Computed values

Crystal	Symmetry	Method	Field gradient Vzz at I [10²¹ V/m²]	Asymmetry η of the gradient at I	Frequency of ¹²⁷I's highest NQR line [MHz]
HI	P-4	r²SCAN+rVV10	94.55	0.19	468.3